Simulation summary

When CH2CCH2 adsorbed on Cu(111) is calculated with detailed balance with unit sticking on rev-vdW-DF2 (remark: this method missed its lab check on binding energies), the log10 of the desorption rate constant in s⁻¹ (200 °C) is 10.7, the log10 of the desorption rate constant in s⁻¹ (300 °C) is 11.8 and the log10 of the desorption rate constant in s⁻¹ (400 °C) is 12.5.